Computed values

* ordered Cd0.5Zn0.5Se [P-4m2, no. 115], zinc vacancy hopping, ion charge: 2, path: the easiest that leads in all three directions: r²SCAN+rVV10 on a learned potential's paths 3D migration barrier via the mobile ion's own sites only 1.75 eV
* CdZn4Se5 [I-4m2], Zn migration by the vacancy mechanism, charge: 2, path: the easiest that leads in all three directions: r²SCAN on a learned potential's paths 3D migration barrier via the mobile ion's own sites only 2.01 eV